Simulation summary

Compound, System, Functional, Remark, "Average phonon-defect relaxation rate 1/τ at 0.5 THz, force-constant change only [ns⁻¹]", "Average phonon-defect relaxation rate 1/τ at 1 THz, force-constant change only [ns⁻¹]", "Average phonon-defect relaxation rate 1/τ at 1.5 THz, force-constant change only [ns⁻¹]", "Average phonon-defect relaxation rate 1/τ at 2 THz, force-constant change only [ns⁻¹]"
InAs, "B_In, uncharged defects, concentration 1×10^20 cm^-3", PBEsol (partly with r2SCAN force constants) + T-matrix and Boltzmann transport, the same calculation in r2SCAN missed its lab check; the host's gap nearly or wholly closes in this functional, 0.094, 4.1, 53, 61